First-principles data

Compound & System & Method & Remark & Zn 1s BE shift (initial state only) vs. mean Zn BE of the defect-free film [eV] & ΔEB(Zn 1s, initial state) with respect to the same site in the defect-free cell [eV] \\
\hline
amorphous InGaZnO4 & Zn atom (with a share of the trapped electrons; neighbours O at 1.94, 1.96 and 2.09 Å; nearest metal In at 2.66 Å; 1.96 Å from the defect) at an O vacancy (charge 0; the missing O was bonded to 1 In, 2 Ga and 1 Zn; nearest metals In at 1.6 Å, Zn at 2.0 Å, Ga at 2.3 Å, Ga at 2.5 Å and Ga at 2.8 Å) & DFT (r2SCAN) & not checked against measurements; a learned potential made the glass; with the core hole its sign may differ & 0.56 & 0.59 \\